Compound & Symmetry & System & Method & Energy in LDA above the lower structure in its try's report [meV per atom] \\
\hline
monoclinic AgVF$_6$ & C2/m, #12 & compare: structure & LDA against the same structure relaxed again & 14 \\
YNiGa2 & Cmcm & compare: structure & LDA against the same structure relaxed again & -9 \\